1. interstitial H in amorphous In-Ga-Zn oxide (In:Ga:Zn = 4:1:1), 174-atom sample no. 5: r2SCAN meta-GGA (remark: a learned potential made the glass; not checked against measurements) mean energy over all O sites, relative to the most stable form found (charge +1) 0.88 eV, standard deviation of the energy over all O sites (charge +1) 0.36 eV
2. interstitial hydrogen in amorphous indium gallium zinc oxide (In:Ga:Zn = 1:3:6), model 7 (154 atoms/cell): r2SCAN meta-GGA (remark: a learned potential made the glass; not checked against measurements) mean energy over all O sites, relative to the most stable form found (charge +1) 0.68 eV, standard deviation of the energy over all O sites (charge +1) 0.34 eV
3. oxygen vacancy in amorphous In–Ga–Zn–O (In:Ga:Zn = 4:2:3), model 3 (168 atoms/cell): r2SCAN meta-GGA (remark: a learned potential made the glass; not checked against measurements) mean energy over all O sites, relative to the most stable form found (charge +2, each only locally relaxed) 1.56 eV, standard deviation of the energy over all O sites (charge +2, each only locally relaxed) 0.77 eV
4. an O vacancy in amorphous In-Ga oxide (In:Ga = 3:1), 180-atom sample no. 3: r2SCAN meta-GGA (remark: a learned potential made the glass; not checked against measurements) mean energy over all O sites, relative to the most stable form found (charge +2, each only locally relaxed) 1.39 eV, standard deviation of the energy over all O sites (charge +2, each only locally relaxed) 0.71 eV
5. H interstitial in amorphous In2O3, model 2 (180 atoms/cell): r2SCAN meta-GGA (remark: a learned potential made the glass; not checked against measurements) mean energy over all O sites, relative to the most stable form found (charge +1) 0.93 eV, standard deviation of the energy over all O sites (charge +1) 0.37 eV
6. interstitial hydrogen in amorphous indium gallium zinc oxide (In:Ga:Zn = 2:1:3), model 5 (162 atoms/cell): r2SCAN meta-GGA (remark: a learned potential made the glass; not checked against measurements) mean energy over all O sites, relative to the most stable form found (charge +1) 1.03 eV, standard deviation of the energy over all O sites (charge +1) 0.40 eV
7. V_O in a-InGaZnO4 (cooling rate 270 K/ps), model 3 (168 atoms/cell): r2SCAN meta-GGA (remark: a learned potential made the glass; not checked against measurements) mean energy over all O sites, relative to the most stable form found (charge +2, each only locally relaxed) 1.56 eV, standard deviation of the energy over all O sites (charge +2, each only locally relaxed) 0.83 eV
8. interstitial H in amorphous In-Ga-Zn oxide (In:Ga:Zn = 5:1:6), 162-atom sample no. 6: r2SCAN meta-GGA (remark: a learned potential made the glass; not checked against measurements) mean energy over all O sites, relative to the most stable form found (charge +1) 0.53 eV, standard deviation of the energy over all O sites (charge +1) 0.30 eV
9. H at an interstitial site in amorphous In-Ga oxide (In:Ga = 2:1 at. ratio), model 6 (180 atoms/cell): r2SCAN meta-GGA (remark: a learned potential made the glass; not checked against measurements) mean energy over all O sites, relative to the most stable form found (charge +1) 0.83 eV, standard deviation of the energy over all O sites (charge +1) 0.34 eV
10. oxygen vacancy in amorphous In–Ga–Zn–O (In:Ga:Zn = 3:1:1), model 4 (168 atoms/cell): r2SCAN meta-GGA (remark: a learned potential made the glass; not checked against measurements) mean energy over all O sites, relative to the most stable form found (charge +2, each only locally relaxed) 1.50 eV, standard deviation of the energy over all O sites (charge +2, each only locally relaxed) 0.62 eV
11. oxygen vacancy in amorphous In–Ga–Zn–O (In:Ga:Zn = 1:1:4), model 3 (156 atoms/cell): r2SCAN meta-GGA (remark: a learned potential made the glass; not checked against measurements) mean energy over all O sites, relative to the most stable form found (charge +2, each only locally relaxed) 1.38 eV, standard deviation of the energy over all O sites (charge +2, each only locally relaxed) 0.58 eV
12. oxygen vacancy in amorphous In–Ga–Zn–O (In:Ga:Zn = 1:2:1), model 2 (171 atoms/cell): r2SCAN meta-GGA (remark: a learned potential made the glass; not checked against measurements) mean energy over all O sites, relative to the most stable form found (charge +2, each only locally relaxed) 1.74 eV, standard deviation of the energy over all O sites (charge +2, each only locally relaxed) 0.87 eV
13. oxygen vacancy in amorphous In–Ga–Zn–O (In:Ga:Zn = 3:2:1), model 6 (174 atoms/cell): r2SCAN meta-GGA (remark: a learned potential made the glass; not checked against measurements) mean energy over all O sites, relative to the most stable form found (charge +2, each only locally relaxed) 1.48 eV, standard deviation of the energy over all O sites (charge +2, each only locally relaxed) 0.75 eV
14. oxygen vacancy in amorphous In–Ga–Zn–O (In:Ga:Zn = 3:1:2), model 3 (168 atoms/cell): r2SCAN meta-GGA (remark: a learned potential made the glass; not checked against measurements) mean energy over all O sites, relative to the most stable form found (charge +2, each only locally relaxed) 1.46 eV, standard deviation of the energy over all O sites (charge +2, each only locally relaxed) 0.71 eV
15. interstitial H in amorphous In-Ga-Zn oxide (In:Ga:Zn = 10:1:1), 177-atom sample no. 7: r2SCAN meta-GGA (remark: a learned potential made the glass; not checked against measurements) mean energy over all O sites, relative to the most stable form found (charge +1) 0.80 eV, standard deviation of the energy over all O sites (charge +1) 0.39 eV
16. oxygen vacancy in amorphous Ga2O3, model 2 (180 atoms/cell): r2SCAN meta-GGA (remark: a learned potential made the glass; not checked against measurements) mean energy over all O sites, relative to the most stable form found (charge +2, each only locally relaxed) 2.17 eV, standard deviation of the energy over all O sites (charge +2, each only locally relaxed) 0.91 eV
17. interstitial hydrogen in amorphous indium gallium zinc oxide (In:Ga:Zn = 2:3:1), model 3 (174 atoms/cell): r2SCAN meta-GGA (remark: a learned potential made the glass; not checked against measurements) mean energy over all O sites, relative to the most stable form found (charge +1) 0.76 eV, standard deviation of the energy over all O sites (charge +1) 0.40 eV
18. oxygen vacancy in amorphous In–Zn–O (In:Zn = 1:3), model 5 (153 atoms/cell): r2SCAN meta-GGA (remark: a learned potential made the glass; not checked against measurements) mean energy over all O sites, relative to the most stable form found (charge +2, each only locally relaxed) 1.26 eV, standard deviation of the energy over all O sites (charge +2, each only locally relaxed) 0.54 eV
19. oxygen vacancy in amorphous Ga–Zn–O (Ga:Zn = 1:2), model 1 (156 atoms/cell): r2SCAN meta-GGA (remark: a learned potential made the glass; not checked against measurements) mean energy over all O sites, relative to the most stable form found (charge +2, each only locally relaxed) 1.73 eV, standard deviation of the energy over all O sites (charge +2, each only locally relaxed) 0.84 eV
20. interstitial H in amorphous Ga-Zn oxide (Ga:Zn = 1:1), 162-atom sample no. 6: r2SCAN meta-GGA (remark: a learned potential made the glass; not checked against measurements) mean energy over all O sites, relative to the most stable form found (charge +1) 0.82 eV, standard deviation of the energy over all O sites (charge +1) 0.40 eV
21. H at an interstitial site in amorphous In-Zn oxide (In:Zn = 1:1 at. ratio), model 1 (162 atoms/cell): r2SCAN meta-GGA (remark: a learned potential made the glass; not checked against measurements) mean energy over all O sites, relative to the most stable form found (charge +1) 0.61 eV, standard deviation of the energy over all O sites (charge +1) 0.32 eV